First-principles data

| crystal | space group | theory | imaginary part of the interband dielectric function at 0.5 eV | imaginary part of the interband dielectric function at 0.75 eV | imaginary part of the interband dielectric function at 1 eV | imaginary part of the interband dielectric function at 1.25 eV | imaginary part of the interband dielectric function at 1.5 eV | imaginary part of the interband dielectric function at 2 eV |
|---|---|---|---|---|---|---|---|---|
| Ga2Zn15Sc2 | R-3m, rhombohedral | DFT-r2SCAN | 67 | 56 | 53 | 39 | 35 | 32 |